Simulation summary

amorphous InGaZnO4 (cooled at 270 K/ps), Zn atom (bonded to 4 O; 3.92 Å from the defect) at an O vacancy (charge 0; the missing O was bonded to 2 In and 1 Ga; nearest metals Ga at 1.1 Å, In at 2.0 Å, In at 3.0 Å, Zn at 3.2 Å and In at 3.6 Å) by LAK on r2SCAN geometries (remark: such values missed their lab check; a learned potential made the glass; includes a lasting rearrangement of the glass) → zinc-67 quadrupolar coupling C_Q -13.0 MHz